Calculated properties

[r²SCAN+rVV10 on rev-vdW-DF2 geometries] clean Co(0001), ordered monolayer of the carboxylic acid C12H24O2 (R-COOH → RCOO* + ½ H2, R = undecyl), coverage 3.81 molecules nm⁻², 1 per surface cell (remark: not checked against measurements; uncertain by about 0.2 μB): spin moment change Δm_s of the FM slab on coating = 0.3 μB per molecule